Computed values

## trigonal MoO2Si (P3m1), P = 2 GPa
r2SCAN+rVV10 results
lattice constant a: 2.729 Å
lattice constant c: 6.976 Å
density: 5.759 g/cm³
mean distance to the nearest neighbour: 1.886 Å
shortest distance from Si to its first shell of neighbours: 1.719 Å
longest distance from Si to its first shell of neighbours: 1.719 Å

## Ti2CuAl2 (R3m), -1% uniaxial strain along [0001]
r2SCAN meta-GGA results
lattice constant a: 2.882 Å
lattice constant c: 32.62 Å
density: 4.527 g/cm³
mean distance to the nearest neighbour: 2.684 Å
shortest distance from Al to its first shell of neighbours: 2.559 Å
longest distance from Al to its first shell of neighbours: 2.882 Å

## tetragonal Mg4NiSc5 (P4/mmm)
r2SCAN meta-GGA results
lattice constant a: 3.222 Å
lattice constant c: 21.05 Å
density: 2.892 g/cm³
mean distance to the nearest neighbour: 3.049 Å
shortest distance from Sc to its first shell of neighbours: 2.723 Å
longest distance from Sc to its first shell of neighbours: 3.253 Å

## tetragonal AgAlSe4Ti (I-4)
HSE06 hybrid DFT results
lattice constant a: 5.908 Å
lattice constant c: 10.71 Å
density: 4.431 g/cm³
mean distance to the nearest neighbour: 2.432 Å

## tetragonal Al2As3In4Sb3 (P-4m2), under biaxial strain of +1.2% in the (001) plane
r2SCAN meta-GGA results
lattice constant a: 4.433 Å
lattice constant c: 18.38 Å
density: 5.072 g/cm³
mean distance to the nearest neighbour: 2.656 Å
shortest distance from Sb to its first shell of neighbours: 2.673 Å
longest distance from Sb to its first shell of neighbours: 2.803 Å

## rhombohedral Al4Ni2PtTi (R3m)
r2SCAN meta-GGA results
lattice constant a: 4.167 Å
lattice constant c: 21.77 Å
density: 7.128 g/cm³
mean distance to the nearest neighbour: 2.488 Å

## Cs6OTe2 (P-3m1), at 0.5 GPa
HSE06 hybrid DFT results
lattice constant a: 8.181 Å
lattice constant c: 6.535 Å
density: 4.684 g/cm³
mean distance to the nearest neighbour: 3.082 Å
mean distance from the Te site to its 12 nearest neighbours: 4.045 Å

## orthorhombic O2Pb (Pnma)
r2SCAN meta-GGA results
lattice constant a: 8.099 Å
lattice constant b: 3.522 Å
lattice constant c: 5.643 Å
density: 9.872 g/cm³
mean distance to the nearest neighbour: 2.216 Å
shortest distance from Pb to its first shell of neighbours: 2.206 Å
expt.: O2Pb (tetragonal, P42/mnm): density = 9375 kg/m³ (293 K)

## Cd2Hg4Se3S3 (P1), -1% biaxial strain in the (010) plane
r2SCAN meta-GGA results
lattice constant a: 7.327 Å
lattice constant b: 7.443 Å
lattice constant c: 7.335 Å
density: 6.879 g/cm³
mean distance to the nearest neighbour: 2.575 Å
shortest distance from Se to its first shell of neighbours: 2.637 Å

## tetragonal Co2Sn3 (P-4c2)
DFT (PBEsol) results
lattice constant a: 6.029 Å
lattice constant c: 9.628 Å
density: 8.997 g/cm³
mean distance to the nearest neighbour: 2.524 Å
shortest distance from Co to its first shell of neighbours: 2.517 Å
longest distance from Co to its first shell of neighbours: 2.680 Å

## Ca3Au2Hg2Sb4 (P-3m1)
r2SCAN meta-GGA results
lattice constant a: 4.678 Å
lattice constant c: 15.81 Å
density: 7.774 g/cm³
mean distance to the nearest neighbour: 2.914 Å

## triclinic C14H4S12 (P-1), [010] axis strained uniaxially by +2%
HSE06+D3 results
lattice constant a: 6.318 Å
lattice constant b: 6.660 Å
lattice constant c: 12.20 Å
density: 1.881 g/cm³
mean distance to the nearest neighbour: 1.432 Å
shortest distance from C to its first shell of neighbours: 1.084 Å